Formula, Case, Theory, Remark, ⁶⁹Ga isotropic hyperfine coupling [MHz], Axial hyperfine coupling constant b of ⁶⁹Ga (with A∥ = a + 2b) [MHz]
hexagonal GaN, "P_N-F_N, charge +1, spin 1/2, about C1 symmetry, nucleus: Ga with 2 N at 1.92 Å and 1 P at 2.23 Å, with the most spin", r²SCAN on HSE06 geometries, this charge is never the stable one; the isotropic part lacks core polarization; in a test radical the isotropic part was over 25% off the all-electron value, 1302, 82.6
β-Ga2O3, "N_O-Cl_O, charge +1, spin 1/2, on the O site with 3 Ga at a mean 1.91 Å and the O site with 3 Ga at a mean 1.87 Å, about C1 symmetry, nucleus: Ga with 3 O at 1.83 to 1.86 Å and 1 N at 1.90 Å, 1.9 Å from the atom with the most spin", HSE06, the isotropic part lacks core polarization, -119, 2.74